r2SCAN+rVV10//rev-vdW-DF2 predicts that the transfer of hfac from adsorbed SiOC(CF₃)(CHC(CF₃)(O)) to the Ir(211) surface to leave an adsorbed Si atom (hfac: hexafluoroacetylacetonate) (remark: not checked against measurements) has a ΔE_rxn (species adsorbed separately) of 0.45 eV.
HSE06 on r2SCAN geometries (VASP) predicts that Sn on P's site at the intrinsic stacking fault on (111) in InP (space group F-43m) (charge -1, relative to its site in the bulk on the polar fault's lower-energy side) (remark: not checked against measurements; uncertain by about 0.005 eV from the potential step across the fault) has a segregation energy E_seg (negative if favourable) in locally hexagonal stacking, 0.4 Å from the fault centre on the anion-face side of 0.018 eV, a site energy at 3.0 Å from the fault center toward the cation face (hexagonal stacking) of 0.030 eV and a relative energy of the site in a cubic-stacked layer 3.9 Å from the fault centre towards the anion-terminated face of 0.004 eV.
scalar-relativistic Hartree-Fock predicts that an isolated He⁰–Al⁰ atom pair (b = 0 trajectory on the lowest electronic state found, as a function of relative translational energy) (remark: not checked against measurements) has a turning-point distance for a collision energy of 1 eV of 1.756 Å, a turning-point distance for a collision energy of 3 eV of 1.330 Å, a turning-point distance for a collision energy of 10 eV of 1.009 Å, a turning-point distance for a collision energy of 30 eV of 0.767 Å, a turning-point distance for a collision energy of 100 eV of 0.518 Å and a turning-point distance for a collision energy of 300 eV of 0.3011 Å.
r2SCAN+rVV10 predicts that a surface O atom (bonded to Si, and to Ga of the adsorbate; accepting an H bond from O; 0.3 Å below the adsorbate-free surface's top heavy atom) beside the adsorbed product of the step O-GaMe2* + O3 → O-GaMe(CH2-OOOH)* (earlier: GaMe3 binds at O-H and loses Me as CH4) on SiO₂(101) (α-cristobalite, single SiOH: 4.9 nm⁻²) (adsorbed at an areal density of 0.61/nm²) (remark: the product may have lower forms) has a length of the O–Si bond of 1.60 Å, a surface–adsorbate O–Ga bond length of 1.87 Å and a length of the hydrogen bond accepted from oxygen, measured between H and the acceptor of 1.63 Å.
RPBE-D3(0) on r2SCAN+rVV10 geometries predicts that one He atom on free-standing graphene with a six-atom hole (one ring) (at the transition state for passing through) has a size of the largest atomic moment that opposes the main one (in its PAW sphere) of 0.53 μB and a size of the largest atomic moment (in its PAW sphere) of 0.53 μB.
r2SCAN ΔSCF on r2SCAN+rVV10 geometries predicts that an N atom (bonded to 2 C and Si, and to Ru of the surface) of intact adsorbed trimethyl(pyrrolidino)silane on adsorbate-free Ru (0001) facet (adsorbed at an areal density of 0.99/nm²) (remark: not checked against measurements) has a core-level N 1s binding-energy shift (relative to N bonded to 2 C and Si in gaseous SiMe3(NC4H8), after adding the adsorbate-free surface's work function) of 0.78 eV, an initial-state part of the N 1s shift (relative to N bonded to 2 C and Si in gaseous SiMe3(NC4H8), after adding the adsorbate-free surface's work function) of 3.24 eV and a final-state (screening) part of the N 1s shift (relative to N bonded to 2 C and Si in gaseous SiMe3(NC4H8), after adding the adsorbate-free surface's work function) of -2.46 eV.
rev-vdW-DF2//r2SCAN+rVV10 gives the reaction [C2H3O2]* + Mo(C6H6)2 → [C2H3O2]Mo(C6H6)* + C6H6 at a full inhibitor layer of acetic acid (bound by AcOH → C2H3O2* + ½ H2; 7.4 per nm²), less one molecule per cell, on bare (110) face of tungsten (1.48 nm² supercell) (remark: not checked against measurements; a lower path may exist; from a constrained structure, not a true saddle; the top may be a constrained point on the way into the layer; the true top may be higher) a barrier height measured from the adsorbed state of 3.29 eV.
HSE06 on r2SCAN geometries predicts that a Ga atom (neighbours O at 1.82, 1.83, 1.84 and 1.87 Å; nearest metal Ga at 3.08 Å; 4.81 Å from the defect) at an O vacancy (charge +1; the missing O was bonded to 2 Ga and 1 Zn; nearest metals Ga at 1.8 Å, Zn at 2.0 Å, Ga at 2.7 Å, Ga at 3.2 Å and Ga at 3.7 Å) in amorphous Ga-Zn oxide (Ga:Zn = 5:1) (remark: a learned potential made the glass; this form is never the stable one in HSE06) has a spin-up minus spin-down s-electron count in the atomic PAW sphere of 0.003 electrons, a spin-up minus spin-down p occupancy of the atom's PAW sphere of 0.002 electrons and a d component of the site-projected spin magnetisation (PAW sphere) of 0.001 electrons.